DFT results

bare W(110) against amorphous Si$_3$N$_4$ having 4.3 NH$_2$ and 4.3 NH sites per nm², initial uptake of HfCl4 after the inhibitor isopropanol (100 Pa; a full layer wherever it stays), 10 Pa precursor partial pressure | transition-state theory on rev-vdW-DF2//r2SCAN+rVV10 (no better than guessing on published processes) (remark: this method missed its lab check on sticking probabilities; first steps on ideal surfaces, not a film's selectivity; one patch of a glass that a learned potential made; the limits are for a further step that takes 1 s or no time; the slab has a lower form; this approach missed its lab check on selectivity; uptake on Si3N4 is rough; uptake on W(110) is rough) | log10 uptake-rate ratio, W(110) over Si$_3$N$_4$, at 350 °C (lower bound) -12.6 | orders of magnitude by which uptake on W(110) is faster than on Si$_3$N$_4$ at 350 °C, upper limit -11.3